Calculated properties

AlCuPt₂(100) slab (space group I4/mmm, no. 139), t_film = 8.0 Å by optB88-vdW (remark: doubtful: it includes the strain energy of another functional's geometry) → surface energy per unit area 1.96 J/m2
wurtzite ZnSe (space group P6₃mc, no. 186), substitutional C on the Se site, site fraction 1/18 by r2SCAN meta-GGA (remark: doubtful: the moment doesn't fit the electron count, so bands are partly filled on this k-mesh) → calculated width of the largest electronic gap close to EF 1.707 eV, calculated highest occupied to lowest unoccupied eigenvalue gap 0.000 eV; vs experiment: undoped ZnSe (wurtzite, P63mc): band gap 2.8 eV (0 K, direct)